According to r2SCAN+SOC, S substituting for N (next to 3 Ta and 3 Ti) in Ti2TaW2N5 (P3m1) (1 in 20) (remark: doubtful: it includes the strain energy of another functional's geometry) has a substitutional energy of 2.30 eV. At the AM05 level, a magnesium dopant on a molybdenum site in BMo (No. 15) (1 in 14) (remark: doubtful: it includes the strain energy of another functional's geometry) shows a substitutional energy of 1.42 eV. At the PET-OMat-S (machine-learned potential) level, In2MnTeO8 (Cmmm) shows a mean atomic volume of 12.3 A^3/atom. According to r2SCAN+rVV10, a gold dopant on a platinum site in Ge<sub>2</sub>NiPt (No. 11) (25% Au) has an electronic density of states near the Fermi level (within about 0.4 eV) of 0.340 states/eV per atom. According to DFT (PBEsol), the (11-20) face of Ge<sub>4</sub>Se<sub>4</sub>SnTe (No. 160) (8.0 Å film) has an ionization potential (IP) of 4.77 eV. According to DFT (r2SCAN), a neutral vacant carbon site in C<sub>2</sub>Hf<sub>3</sub>N<sub>3</sub>Ti<sub>2</sub> (No. 166) (40-atom cell) has an electronic density of states near the Fermi level (within about 0.4 eV) of 0.310 states/eV per atom. At the DFT (PBEsol) level, the (110) face of AuMg<sub>4</sub>Pd<sub>5</sub> (No. 123) (9.1 Å film) shows an E<sub>surf</sub> of 1.21 J/m^2. According to mBEEF, In substituting for Al (site 2 of 4) in Al4HfZr2C6 (R3m) (1 in 16) (remark: doubtful: it includes the strain energy of another functional's geometry) has a substitutional energy of 2.56 eV.